DFT results

zinc-blende gallium monoarsenide (F-43m, no. 216), point defect Ta_Ga, charge +1, spin 1/2, about D2d symmetry, nucleus: Ga with 4 As at 2.45 Å, 8.02 Å from the atom with the most spin, mean of 8 alike | hybrid DFT (HSE06) | Voronoi atomic spin population ρ: 0.001 electrons
ferroelectric orthorhombic hafnium dioxide, V_O-F_O complex, charge 0, spin 1/2, on the O site with 3 Hf at a mean 2.10 Å and the O site with 4 Hf at a mean 2.18 Å, about C1 symmetry, nucleus: Hf with 5 O at 2.05 to 2.33 Å and 1 F at 2.33 Å, with the most spin | hybrid DFT (HSE06) (remark: the electron may be partly the host's own) | Voronoi atomic spin population ρ: 0.241 electrons | net s-electron spin within the atom's projector augmented-wave sphere: 0.001 electrons | l = 1 component of the spin population in the atom's PAW sphere: 0.003 electrons | d-orbital spin population in the atom's PAW sphere: 0.179 electrons
diamond cubic elemental silicon, point defect Ca_i, charge 0, spin 1, about C3v symmetry, nucleus: Si with 4 Si at 2.34 to 2.36 Å, 4.56 Å from the atom with the most spin, mean of 6 alike | PBEsol on HSE06 geometries (remark: probably depends on the cell's size) | Voronoi atomic spin population ρ: 0.012 electrons
4H-carborundum, Ti_Si-S_C complex, 4H polytype, charge +1, spin 1/2, on the quasi-cubic site of C and the quasi-cubic site of Si, about Cs symmetry, nucleus: C with 3 Si at 1.83 to 1.87 Å and 1 Ti at 1.97 Å, 1.97 Å from the atom with the most spin | r²SCAN on HSE06 geometries (remark: not fully relaxed) | Voronoi atomic spin population ρ: -0.012 electrons
alpha-quartz silicon(IV) oxide (P3_221, no. 154), Na_i-C_Si complex, charge 0, spin 1/2, about C1 symmetry, nucleus: Si with 4 O at 1.60 to 1.65 Å, 2.69 Å from the atom with the most spin | DD-PBE0 on HSE06 geometries | Voronoi atomic spin population ρ: 0.003 electrons
HfZrO4 (hafnium zirconate) (Pc, no. 7), V_O-W_Hf complex, polar orthorhombic phase, Hf and Zr in alternate (001) planes, charge 0, spin 1, on the O site with 2 Hf and 2 Zr at a mean 2.19 Å, about C1 symmetry, nucleus: W with 6 O at 2.07 to 2.17 Å, part of the defect and with the most spin | r²SCAN on HSE06 geometries | Voronoi atomic spin population ρ: 1.563 electrons
corundum (aluminium oxide), Hf_Al-C_Al complex, charge +1, spin 1/2, about C3 symmetry, nucleus: Hf with 6 O at 1.99 to 2.08 Å, part of the defect, 3.09 Å from the atom with the most spin | DD-PBE0 on HSE06 geometries (remark: this charge is never the stable one) | Voronoi atomic spin population ρ: 0.003 electrons
rutile titanium(IV) oxide (P4_2/mnm, no. 136), vanadium-for-titanium substitution, charge 0, spin 1/2, about C2v symmetry, nucleus: V with 6 O at 1.73 to 2.16 Å, part of the defect and with the most spin | r²SCAN on HSE06 geometries (remark: its structure isn't quite that of the measured centre) | Voronoi atomic spin population ρ: 0.946 electrons